DFT results

Formula  Symmetry  System  observed  Method  Remark  Result
sodium gallium iodide Na3GaI4  I4/mmm  -  -  DD-RSH-CAM  -  calculated maximum gap around the Fermi energy 3.306 eV; calculated ε(lowest unoccupied) − ε(highest occupied) 3.306 eV
6H-SiC  P6_3mc  Mo on the Si site (site 1 of 3), 4.17% Mo doping  undoped SiC (α (mainly 6H), P63mc): band gap 2.86 eV (298 K)  DFT (LDA)  doubtful: the moment doesn't fit the electron count, so bands are partly filled on this k-mesh  calculated maximum gap around the Fermi energy 1.122 eV; calculated ε(lowest unoccupied) − ε(highest occupied) 0.000 eV
Ag3MnP2O8  P-1  -  -  PBE0  -  calculated maximum gap around the Fermi energy 3.636 eV; calculated ε(lowest unoccupied) − ε(highest occupied) 3.636 eV; maximum spin magnetic moment on a single atom 3.489 Bohr magnetons
K2NiF4-type Ca2SiO4  -  Sb on the Si site, 1/5 substitution  -  AM05  -  calculated maximum gap around the Fermi energy 2.745 eV; calculated ε(lowest unoccupied) − ε(highest occupied) 0.000 eV